formula, space group, system, functional, remark, result
CH3CH(CH3)NH2 adsorbed on Al/Ni-terminated NiAl(110), -, -, r2SCAN+rVV10//rev-vdW-DF2, the same calculation in rev-vdW-DF2 missed its lab check on binding energies, harmonic Gibbs free energy of adsorption at 10 Pa and 200 °C 0.04 eV; harmonic Gibbs free energy of adsorption at 10 Pa and 300 °C 0.29 eV; harmonic Gibbs free energy of adsorption at 10 Pa and 400 °C 0.54 eV
a parallel bilayer of WSe2 in AbA BcB stacking, -, "sites lettered from the bottom, anions in capitals, doped by two symmetric gates, carriers at 300 K, atoms held fixed", LDA, not checked against measurements; rough if the carriers fill a light pocket, E_F relative to the VBM (p_s = 3×10¹³ cm⁻²) -53 meV; E_F relative to the VBM (p_s = 1×10¹³ cm⁻²) -1 meV; E_F relative to the VBM (p_s = 0.3×10¹³ cm⁻²) 38 meV; electron chemical potential referenced to the conduction band minimum (CBM) at n_2D = 0.3×10¹³ cm⁻² -66 meV; electron chemical potential referenced to the conduction band minimum (CBM) at n_2D = 1×10¹³ cm⁻² -32 meV; electron chemical potential referenced to the conduction band minimum (CBM) at n_2D = 3×10¹³ cm⁻² 4 meV
InGaZnO4 in the amorphous phase, -, "O atom (bonded to 2 In and 2 Ga at 1.97 to 2.22 Å), non-defective cell, melt-quench realization 8", r²SCAN, such values missed their lab check; a learned potential made the glass, ¹⁷O quadrupole coupling C_Q (eQV_zz/h) 2.01 MHz; quadrupole asymmetry parameter η 0.88
antipolar Pbca phase of Hf0.5Zr0.5O2 with Ca substituted on 3.12% of the cation sites and 1.56% of the O sites vacant for charge compensation, -, "σ = 0, single SQS configuration, Zr16Hf15CaO63", r²SCAN, not checked against measurements, total energy relative to the ferroelectric orthorhombic phase (Pca21) -11.6 meV per formula unit
clean p(2×2)-reconstructed Si(100) surface with buckled dimers, -, "etch step CCl4(g) → CCl (on 3 Si) + 3 Cl (each on 1 Si), with the surface's Si-Si parted (CCl4 breaking its C-Cl bond), lateral cell area of 1.18 nm²", rev-vdW-DF2//r2SCAN+rVV10, not checked against measurements, "E_TS − E_IS 0.00 eV; transition-state energy relative to the separated reactants -0.54 eV; backward reaction barrier 5.15 eV; overall barrier height, max(E_j − E_i) for state j after state i 0.00 eV"
a-SiO2 slab with 4.1 surface OH per nm², -, "reaction O-H* + Ru(PhEt)(Et-chd) → O-Ru(PhEt)(Et-chd·H)* (Ru(PhEt)(Et-chd) = (1-ethyl-1,4-cyclohexadiene)(ethylbenzene)ruthenium) at a full inhibitor layer of acetic acid (bound by AcOH + OH* → C2H3O2* + H2O; 3.4 per nm²), 1.45 nm² slab cell, gas phase at 10 Pa", transition-state theory on r2SCAN+rVV10, "not checked against measurements; a spectator ligand has slipped on or left its metal; an unconfirmed saddle; one patch of a glass that a learned potential made; the product can fall back, so it assumes a further step that takes 1 s; the slab has a lower form; with estimated vibrations", "log10 of the net rate per site in s⁻¹ at 150 °C, for this reaction in the absence of competing ones -30.1; log10 of the net rate per site in s⁻¹ at 250 °C, for this reaction in the absence of competing ones -27.5; log10 of the net rate per site in s⁻¹ at 350 °C, for this reaction in the absence of competing ones -25.8"
S-atom loss on electron ionization of gaseous CoS2 (products: CoS⁺ + S + 2 e⁻), -, -, B2GP-PLYP-D3(BJ)//ωB97X-D3(BJ), not checked against measurements; a ground state's spin is unsure, thermodynamic threshold energy at 0 K 10.39 eV
monoclinic HfO2, P21/c, "N on O's site, on the O site with 3 Hf neighbours at a mean 2.08 Å, net spin 0 μB at charge +3 and 1 μB at charge +2, in a metastable form at charge +3", r²SCAN, one charge is never the lowest (negative U); a lower electronic state was found; one charge would lose its carrier to a band; from an extrapolated curve; such values missed their lab check, "reorganization energy in charge state +3, from the optimized geometry of charge state +2 0.84 eV; electron–phonon coupling strength (Huang–Rhys factor) in charge state +3, from the geometry of charge state +2 23"
CH3N(CH3)CH2CH(ads) → N(CH3)2(ads) + CH2CH(ads) on CoSi2(111) with Si termination, -, -, optB88-vdW//rev-vdW-DF2, not checked against measurements, ΔE of reaction with adsorbates at infinite separation 0.14 eV
ionizing collision of an electron with a free RuClBr molecule producing RuCl + Br⁺ + 2e, -, -, r2SCAN-D4//ωB97X-D3(BJ), "not checked against measurements; includes a large, rough spin-orbit shift", thermodynamic threshold energy at 0 K 15.51 eV
β-Si3N4, P63/m, "Bi_Si, lowest-energy configuration for each charge state", r²SCAN, not checked against measurements, "(−/2−) thermodynamic transition level above the valence band edge 4.16 eV; d(E_T − E_V)/dp, -1/-2 level 6 meV/GPa; d[E_C − ε(-1/-2)]/dP 8 meV/GPa"
trigonal Pd2Al3, P-3m1, "Al_i, interstitial void site, not a split interstitial, lowest-energy configuration found", RPBE + dilute-defect thermodynamics, not checked against measurements, "apparent defect formation energy at 300 °C, stoichiometric composition 0.53 eV; Arrhenius formation energy at 300 °C in Al-rich material (0.2 at.% excess Al) 0.33 eV; Arrhenius formation energy at 300 °C in Pd-rich material (0.2 at.% excess Pd) 0.87 eV"
reactant complex of the gas-phase reaction HfCpCl3 + cyclo[OSiH2OSiH2] → Hf(OSiH2OSiH2Cl)CpCl2, -, singlet; second reactant: a molecular model of a siloxane ring of two Si; surface modeled: silica, ωB97X-D3(BJ), -, "ΔS(298 K, 1 bar) relative to separated reactants -181.1 J/(mol K); Cl···Si separation in the additional bonding contact between the reactants 2.97 Å; Mayer bond order of the additional Cl–Si bond between the two reactants 0.17; Hirshfeld charge of the first reactant fragment -0.05 e"
the reaction CH3CHCHN(CH2)CH2* → CH2CHCHN(CH2)CH2* + H* on Si-terminated NiSi2(111), -, -, optB88-vdW//rev-vdW-DF2, the same calculation in rev-vdW-DF2 missed its lab check, E_a from the adsorbed reactant 1.20 eV
"layered hexagonal phase of GaN with a scandium cation fraction of 25%, constrained to stay flat", -, "σ = 0, single SQS configuration, Ga36Sc12N48", HSE06 on r2SCAN+rVV10 geometries, not checked against measurements, "ΔE_v relative to wurtzite (anion alignment) 0.81 eV; CBO with respect to the wurtzite phase (anion-aligned, positive if higher than in wurtzite) -0.03 eV"
4H-SiC, P63mc, "N_C-v_Si complex, 4H polytype, charge -2, spin 1/2, on the hexagonal site of C and the quasi-cubic site of Si, about C1 symmetry, nucleus: N with 3 Si at 1.76 to 1.77 Å, part of the defect, 3.49 Å from the atom with the most spin", HSE, -, isotropic ¹⁴N hfcc 0.09 MHz; axial part b of the ¹⁴N hyperfine interaction (A∥ = a_iso + 2b) 0.43 MHz; ¹⁴N quadrupole coupling constant e²qQ/h -2.75 MHz; η 0.08; ∫(ρ↑ − ρ↓) dV over the atom's Voronoi cell 0.006 electrons; p-orbital spin population in the atom's PAW sphere 0.004 electrons
the aqueous reaction H2O2 + SiH2(OH)(PH2) → H2O + SiH2(OH)(OPH2), -, "undissociated molecules at 1 mol/L in pure water, no explicit solvent", DLPNO-CCSD(T)/CBS//B3LYP-D4 plus ωB97M-V/SMD solvation, checked against only a few measurements, change in Gibbs energy on reaction at 25 °C -404.4 kJ/mol
the reaction HCHO* → CH2* + O* on Ru(10-11), -, -, RPBE//rev-vdW-DF2, not checked against measurements, ΔE of reaction with adsorbates at infinite separation -0.94 eV
the gas-phase dissociative ionization e⁻ + VMe3 → VMe2 + CH3⁺ + 2 e⁻, -, -, PBE0-D3(BJ)//ωB97X-D3(BJ), not checked against measurements, thermodynamic threshold energy at 0 K 12.23 eV
gas-phase reaction BMe2(OEt) → BMe2(OH) + C2H4, -, -, PBE0-D3(BJ), not checked against measurements, "Δ‡H at 298 K (one step) 262.3 kJ/mol; single-step entropy of activation, ΔS‡, at 298 K and 1 bar 8 J/(mol K)"
"aqueous conversion of [MoO3F(OH)(H2O)]²⁻ (octahedral, singlet) to [MoO3F(OH)]²⁻ (trigonal bipyramidal, singlet)", -, balancing H2O in the liquid state, ωB97M-V/SMD//B3LYP-D4 with 12 explicit outer waters and a learned potential's vibrations, not checked against measurements; unsure by about 10 kJ/mol, standard free energy change ΔG° at 25 °C 7.0 kJ/mol
near-interfacial oxygen vacancy in the GeO2/Ge(001) system, -, "0.6 Å into the amorphous GeO2 from interface 1, total charge 0, reaction: Ge-Ge + H2O → Ge-OH + H-Ge", r2SCAN+rVV10 + transition-state theory with a kT/h prefactor, one path at one site in one model; an end point may not be fully relaxed; may include a change elsewhere in the stack; the path dips below its start; not checked against measurements, "log10 k_f (k_f in s⁻¹, ZPE-corrected) at 125 °C 6.5; log10 k_f (k_f in s⁻¹, ZPE-corrected) at 400 °C 9.4"
the reaction Cu(acac)2* → Cu(acac)* + acac* on Al-terminated θ-CuAl2(001) precovered with 15.9 Al per nm², -, "1.83 nm² cell, acac: acetylacetonate", optB88-vdW//rev-vdW-DF2, the same calculation in rev-vdW-DF2 missed its lab check on clean surfaces' barriers; the saddle is mainly another motion than the bond's breaking; the clean surface's value is doubtful, "change in transition-state energy from the clean surface, with both energies relative to the gas -0.01 eV"
O interstitial at the (011) twin boundary of MnP-type NiSi, -, 1.51 at/nm² of solute, r2SCAN + Landauer transport, this method missed its lab check on pure metals' clean boundaries; may not be converged, additional specific resistance due to the solute -0.13 fΩ m²; area-normalized resistance 1.71 fΩ m²; 1 − T̄ (T̄ = mean electron transmission probability) 49.1 %; conductance per area from the Landauer formula 0.2868 ×10¹⁵ S/m²
polar orthorhombic (Pca21) ZrO2 with Sc on 12.5% of the cation sites and Ta on 12.5% of the cation sites, -, "stress-free, one quasi-random Zr24Sc4Ta4O64 cell", r2SCAN+rVV10, -, effective number of nearest neighbors of Sc 6.6; average bond distance of Sc to its bonded neighbors 2.156 Å; effective number of nearest neighbors of Zr 6.7; average bond distance of Zr to its bonded neighbors 2.142 Å; effective number of nearest neighbors of Ta 6.5; average bond distance of Ta to its bonded neighbors 2.041 Å
gaseous Co(CO)2, -, name: dicarbonylcobalt, binary-encounter-Bethe (BEB) theory on Hartree-Fock orbitals with an ωB97M-V threshold, not checked against measurements; Hartree-Fock's electronic state may differ from DFT's, electron collisional ionisation rate coefficient in a Maxwellian plasma with kT_e = 2 eV 5.3e-16 m³/s; electron collisional ionisation rate coefficient in a Maxwellian plasma with kT_e = 3 eV 2.5e-15 m³/s; electron collisional ionisation rate coefficient in a Maxwellian plasma with kT_e = 5 eV 1.2e-14 m³/s; electron collisional ionisation rate coefficient in a Maxwellian plasma with kT_e = 10 eV 5.3e-14 m³/s
the reaction cyclo[CH(O)CH2CHCHCHCH]* → cyclo[CCH2CH(O)CHCHCH]* + H* on Mo(110), -, -, harmonic transition-state theory on RPBE//rev-vdW-DF2, -, "log10 of the forward rate coefficient in s⁻¹ at 200 °C 7.7; log10 of the forward rate coefficient in s⁻¹ at 300 °C 8.7; log10 of the forward rate coefficient in s⁻¹ at 400 °C 9.4; log10 of the reverse rate coefficient in s⁻¹ per surface site at 300 °C, for unit coverages of the reacting species 4.7"
tetragonal SrOs2P2, I4/mmm, structure optimized with r2SCAN, r2SCAN + Boltzmann transport with a constant relaxation time, this method missed its lab check on Hall coefficients for a constant mean free path, "low-field Hall coefficient R_0 for H ∥ a at T = 295 K 3.58 ×10⁻¹⁰ m³/C; low-field ordinary R_H (295 K, H ∥ c) -6.84 ×10⁻¹⁰ m³/C; 295 K ordinary Hall coeff. (low field, avg. over directions, − for electrons, + for holes) 0.110 ×10⁻¹⁰ m³/C"
Ga2O3 in the amorphous phase, -, "Ga atom (bonded to 4 O; 3.09 Å from the defect) at an O vacancy holding one H (charge +1; as H on metal; the missing O was bonded to 3 Ga; nearest metals Ga at 1.8 Å, Ga at 1.8 Å, Ga at 2.6 Å, Ga at 3.1 Å and Ga at 3.4 Å)", r²SCAN, "not checked against measurements; a learned potential made the glass; without the cell's charged background, about 0.2 eV higher per unit of positive charge; with the core hole its sign may differ", initial-state ΔBE(Ga 1s) vs. the Ga mean in the defect-free film 0.29 eV; change in the atom's initial-state Ga 1s binding energy on introducing the defect 0.17 eV
α-Al2O3, R-3c, "P_Al, spin magnetic moments of 0 and 1 μB in charge states 0 and -1, respectively", r²SCAN, this method missed its lab check, (0/−) thermodynamic transition level above the valence band edge 5.19 eV; (0/−) thermodynamic transition level below the conduction band edge 1.96 eV
bare Ir(111) surface, -, "O atom (in H2O; bonded to 2 H, and to Ir of the surface; donating an H bond to O) of reacted H2O2 (split into H2O (on Ir) and O (on Ir)), coverage 0.98 × 10¹⁴ cm⁻²", PBEsol ΔSCF on r2SCAN+rVV10 geometries, not checked against measurements; other products may be lower, "O 1s CLS (ref. O bonded to H and O in gaseous H2O2, work function of the adsorbate-free surface added) -2.19 eV"
wurtzite BeO with Zn on 33.3% of the cation sites, -, "stress-free, one quasi-random Be32Zn16O48 cell", GGA-PBEsol, not checked against measurements, stiffened longitudinal acoustic velocity along c 8.85 km s⁻¹